DFT results

DFT-r2SCAN run on Aurivillius-phase SrBi2Ta2O9 (space group Cmc21), palladium interstitial defect (Pd_i) (remark: the spin is unsure; a lower state may be missing) finished: Pd site-projected magnetic moment inside the PAW augmentation sphere, defect charge +1 = 0.67 Bohr magnetons